DFT results

When the 108 O atoms in non-crystalline In2O3 (quenched structure 2, no defects) is calculated with r²SCAN with semicore states (remark: such values missed their lab check; a learned potential made the glass), the site-averaged absolute value of C_Q for ¹⁷O (all O sites) is 3.30 MHz, the average absolute ¹⁷O NQCC (C_Q) across the 45 sites bonded to 3 metal cations is 4.76 MHz and the average absolute ¹⁷O NQCC (C_Q) across the 62 sites bonded to 4 metal cations is 2.27 MHz. When substitutional Mo on the W site (MoW) in 2H-tungsten diselenide [P63/mmc] (2H polytype, at the measured lattice, charge 0, atom: Se with 1 Mo at 2.52 Å and 2 W at 2.52 Å, 2.5 Å from the defect) is calculated with HSE06 ΔSCF on r²SCAN geometries (remark: such values missed their lab check, which had only other elements), the binding-energy shift of the Se 3d photoemission peak from its position in the defect-free material is -0.05 eV. We ran PBE0-D3(BJ)/SMD//B3LYP-D4 on the Si-H cleavage reaction between the F⁻ anion and silicon in aqueous media (cluster model: SiH(SiH3)2-H) (1 further explicit water, etchant at 1 mol/L, associative path) (remark: this method missed its lab check; with so few waters the separated reactants lie too high, so the etchant seems too reactive) and found that its free energy of the pre-reaction complex with respect to the isolated reactants at 25 °C is 24.7 kJ mol⁻¹, its Gibbs free energy change at 25 °C from the separated reactants to transition state 1 (Si-F bond-forming step) is 30.3 kJ mol⁻¹, its G(adduct intermediate) − G(separated reactants) at 25 °C is 15.7 kJ mol⁻¹, its Gibbs energy change from the separated reactants to transition state 2 (Si–H bond scission accompanied by hydrogen transfer) at 25 °C is 78.4 kJ mol⁻¹ and its Gibbs free energy change from the separated reactants to the product complex at 25 °C is -20.9 kJ mol⁻¹. When SiMe2Cl2 adsorbed on amorphous HfO2 with 6.7 OH per nm² (coverage 0.84 per nm², reacted: split into SiC2H6Cl (on O) and Cl (on Hf), 1 Si-Cl bond opened) is calculated with rev-vdW-DF2//r²SCAN+rVV10 (remark: not checked against measurements; one small patch, and a learned potential made the glass; other products may be lower), the ΔE_ads, reactive, from the gas phase (exothermic < 0) is -1.63 eV. When an O atom (bonded to 2 In and 1 Ga; 2.98 Å from the defect) at an O vacancy holding one H (charge +1; as H on metal; the missing O was bonded to 2 In and 2 Zn; nearest metals Zn at 1.8 Å, Zn at 2.0 Å, In at 2.3 Å, In at 2.6 Å and Ga at 3.4 Å) in amorphous In-Ga-Zn oxide (In:Ga:Zn = 2:1:1) is calculated with HSE06 on r²SCAN geometries (remark: such values missed their lab check; a learned potential made the glass), the C_Q(¹⁷O) is 5.06 MHz. When the aqueous equilibrium [Ta(O2)(OH)4(H2O)]⁻ ⇌ [Ta(O2)(OH)5]²⁻ + H⁺ (ligand, in any protonation state: peroxide) is calculated with r²SCAN-D4/SMD//B3LYP-D4 with 12 explicit outer waters (remark: the same calculation in ωB97M-V/SMD missed its lab check; the method's mean absolute error on like measurements is 2.6 log units), the acid dissociation constant (pKa) at 25 °C is 4.1. When the reaction Co(tmeda)Cl2* → CoCl2* + tmeda* on Al/Co-terminated CoAl(110) (tmeda: tetramethylethylenediamine) is calculated with rev-vdW-DF2 (remark: this method missed its lab check; only an estimate, as no saddle converged), the transition-state energy relative to the adsorbed reactant is 0.72 eV and the E_TS − E(gas-phase reactant) is -1.33 eV. We ran HSE06 on r²SCAN geometries on a Ga atom (with a share of the trapped electrons; neighbours O at 1.88, 1.88 and 1.94 Å; nearest metal Ga at 2.46 Å; 1.31 Å from the defect) at an O vacancy holding one H (charge -1; as H on metal; the missing O was bonded to 3 Ga; nearest metals Ga at 1.3 Å, Ga at 1.8 Å, Ga at 2.5 Å, Ga at 3.0 Å and Ga at 3.1 Å) in non-crystalline Ga2O3 (remark: such values missed their lab check; a learned potential made the glass; metals trap two of the electrons, and in HSE06 such forms are almost never as stable as charge +1) and found that its ⁷¹Ga quadrupole coupling C_Q (eQV_zz/h) is -17.9 MHz and its quadrupolar asymmetry parameter η_Q is 0.87. When an F atom (bonded to Al of the surface; one of 2 alike) of reacted ClF3 (split into Cl (on Al and Ru), F (on Al and Ru) and 2 × F (on Al)) on bare (110) face of RuAl (adsorption density 1.00 nm⁻²) is calculated with PBEsol ΔSCF on r²SCAN+rVV10 geometries (remark: its lab check passed, but had no case like this; other products may be lower), the F 1s BE (vs. E_F, one-point calibration to experiment) is 684.16 eV. When the 180° domain wall parallel to (10-10) in ZnO (wurtzite, P6_3mc) ((10-10) inversion domain boundary, IDB* structure, ε_xx = ε_yy = -2% with z ∥ c) is calculated with r²SCAN (remark: not checked against measurements), the DW energy is 190.5 mJ/m², the domain-wall sideways-motion barrier per unit area (entire wall advancing one step) is 308.5 mJ/m² and the polarization change from one side of the DW to the other is 186.8 μC cm⁻². We ran B2GP-PLYP-D3(BJ)//ωB97X-D3(BJ) on dissociative electron ionisation of isolated Cu(CO)2 (products: Cu(CO), CO⁺, 2 e⁻) (remark: not checked against measurements) and found that its minimum energy thermochemically required for the reaction at 0 K is 15.26 eV. When the reaction O-H* + MoCl5 → O-MoCl4* + HCl at a full inhibitor layer of phenylphosphonic acid (bound by PhPO3H2 + OH* → PC6H6O3* + H2O; 3.4 per nm²), less one molecule per cell, on amorphous SiO2 with 4.1 OH per nm² (1.45 nm² cell, gas at 10 Pa) is calculated with transition-state theory on optB88-vdW//r²SCAN+rVV10 (remark: not checked against measurements; from a constrained structure, not a true saddle; one patch of a glass that a learned potential made; the slab has a lower form; with estimated vibrations), the log10 of the net turnover frequency in s⁻¹ at 250 °C, neglecting competing reactions is -9.4, the log10 of the net turnover frequency in s⁻¹ at 400 °C, neglecting competing reactions is -4.5 and the log10 of the net turnover frequency in s⁻¹ at 550 °C, neglecting competing reactions is -3.2. We ran scalar-relativistic Hartree-Fock on the H–Se pair (neutral atoms, isolated) (lowest state identified, atoms colliding head-on, vs. initial relative kinetic energy) (remark: not checked against measurements) and found that its distance of closest approach at 1000 eV is 0.1686 Å and its distance of closest approach at 3000 eV is 0.0873 Å. When gaseous HfCl3(OSiH3) (name: trichloro(siloxo)hafnium) is calculated with r²SCAN-D4//ωB97X-D3(BJ) (remark: not checked against measurements), the ionisation energy (vertical) is 10.60 eV, the IE_ad is 10.60 eV, the adiabatic electron affinity is 0.86 eV and the vertical photodetachment energy of the anion is 2.33 eV. When Cl solute atom at the Σ3 (111) symmetric tilt grain boundary about [1-10] in fcc Rh (solute replacing Rh at 2.2 Å from the GB plane, coverage of 1 atom per 0.75 nm²) is calculated with r²SCAN (remark: this method missed its lab check), the dopant or impurity segregation energy, bulk Rh substitutional site as zero (negative if trapped) is -0.05 eV. We ran r²SCAN+rVV10 on the reaction SrH* + F* + H2(g) → SrH2* + HF(g) at a top Sr atom (originally bonded to 7 F) on SrF2 surface with (111) orientation (1.29 nm² surface cell) (remark: not checked against measurements) and found that its reaction energy of the ligand's uptake is 2.53 eV. When P63mc ZnO containing 1.2×10²¹ cm⁻³ of Sb_Zn substitutional defects (2.78% of Zn sites) (without spin-orbit coupling, r2SCAN cell size and shape kept as before doping, periodically spaced neutral dopants, local point group 3m) is calculated with r²SCAN (remark: the same calculation in HSE06 missed its lab check; another form is close in energy, and other methods may prefer it), the c-axis electron conductivity mass of the pristine host under equivalent rigid-band n-type doping is 0.457 mₑ and the rigid-band optical mass m*_opt perpendicular to c of the undoped crystal at matched electron density is 0.477 mₑ. When polar orthorhombic (Pca21) HfO2 with Sc on 3.12% of the cation sites and Nb on 3.12% of the cation sites (stress-free, one quasi-random Hf30ScNbO64 cell, single domain, axis 1 the long one and 3 along the polarization as counted from fluorite) is calculated with HSE06 (remark: not checked against measurements), the 33 component of the piezoelectric strain tensor d is -1.6 pm/V, the 31 component of the piezoelectric strain tensor d is -4.5 pm/V, the 32 component of the piezoelectric strain tensor d is -1.5 pm/V, the 15 component of the piezoelectric strain tensor d is -3.8 pm/V, the 24 component of the piezoelectric strain tensor d is 5.7 pm/V and the effective thin-film piezoelectric constant d33,f, clamped in plane, along c is -3.17 pm/V. We ran LDA on perovskite SrTiO3 ((111) film at +1% biaxial strain, space group Cc, pseudocubic axes a ≤ b ≤ c, single domain at 0 K and fixed strain) (remark: the same calculation in r2SCAN+rVV10 missed its lab check; a very soft mode makes the permittivity uncertain normal to the film; functionals disagree over twofold along one direction; functionals disagree on how polar it is; the cell is polar, so this may be a frozen ferroelectric's response; omits the quantum motion that keeps real SrTiO3 non-polar) and found that its lowest principal static dielectric constant is 398, its median eigenvalue of the static permittivity tensor ε_s is 940 and its ε_static (largest eigenvalue) is 1390. When the etch step (*Si)SiCl3 + HCl(g) → *SiH + SiCl4(g) (HCl breaking the last Si-Si back bond; once the site has reacted with 2 Cl2; Ge in place of one of the site's Si neighbours) on silicon (100)-(2×1) with a single chlorine on each dimer atom (1.18 nm² surface cell) is calculated with r²SCAN+rVV10 (remark: not checked against measurements; includes the strain of a crowded layer; other bonds change too), the reaction energy from the separated reactants to the separated products is -2.95 eV, the final-state energy before desorption, relative to the separated reactants is -3.27 eV and the desorption energy (E_des) of the gas-phase product is 0.32 eV. We ran DD-r²SCAN on a C–H defect pair (C_O–H_i) in monoclinic zirconium oxide [P21/c] (global-minimum configuration found for each charge state) (remark: not checked against measurements) and found that its relaxation volume in charge state -1 with the Fermi level at the valence band maximum is 8.8 Å^3, its Ω_rel for q = -1 with E_F at the conduction-band minimum is 8.5 Å^3, its rate of change of the formation energy with equibiaxial tensile strain in (001), charge -1, Fermi level at the top of the valence band is -123 meV/% and its formation energy change per unit tensile strain under [100] uniaxial stress, q = -1, E_F at the valence band maximum is -80 meV/%. We ran r²SCAN-D4//ωB97X-D3(BJ) on the gas-phase dissociative ionization e⁻ + GeMe3(NEt2) → GeMe3⁺ + NEt2 + 2 e⁻ (remark: not checked against measurements) and found that its minimum energy thermochemically required for the reaction at 0 K is 9.23 eV. When a C–C defect pair (CN–CN) in beta-silicon nitride [P63/m] (charge -1, spin 1/2, on the N site with 3 Si at a mean 1.73 Å and the N site with 3 Si at a mean 1.73 Å, about C3h symmetry) is calculated with PBEsol on HSE06 geometries (remark: this charge is never the stable one), the total spin population on the C atoms is 0.76 electrons, the total spin population on the N atoms is 0.13 electrons and the total spin population on the Si atoms is 0.11 electrons. We ran r²SCAN on an O atom (of a hydroxyl; neighbours Zn at 1.91 Å (which has 4 O), Zn at 2.05 Å (5 O); H at 0.966 Å; 0.97 Å from the defect) at interstitial H (charge -1; as a hydroxyl; nearest metals Zn at 2.5 Å, Zn at 2.6 Å, Ga at 2.9 Å, In at 3.4 Å and Ga at 3.5 Å) in amorphous mixed oxide of indium, gallium and zinc in the atomic proportions 1:1:2 (remark: such values missed their lab check; a learned potential made the glass; metals trap two of the electrons, and in HSE06 such forms are almost never as stable as charge +1; the sign means little, as η is near 1) and found that its C_Q(¹⁷O) is 7.17 MHz and its quadrupolar asymmetry parameter η_Q is 0.95.